| formula | system | method | remark | charge state stable throughout the band gap of In0.5Ga0.5As [e] |
|---|---|---|---|---|
| Ge-on-Ga substitution close to the Al2O3/In0.5Ga0.5As(001) interface, In0.5Ga0.5As cation-terminated | 3.6 Å from interface 1 into the In0.5Ga0.5As, whose upper (001) face is cation-terminated and abuts Al2O3 | DFT-HSE06 | one site in one model; shallow levels aren't counted | 1 |